[DFT (r2SCAN)] Σ3 (111)[1-10] symmetric tilt grain boundary in bcc W, pulled along its normal at 0 K with the lateral lattice held, 30-site bicrystal 4.5 Å across at its narrowest with boundaries 14 Å apart, 450 eV cutoff, strain counted from the clean bicrystal's length (remark: not fully relaxed): largest void radius at 24% strain (measured to the nearest nucleus) = 3.5 Å, largest lateral slip between neighbouring atoms (at 24% strain) = 0.4 Å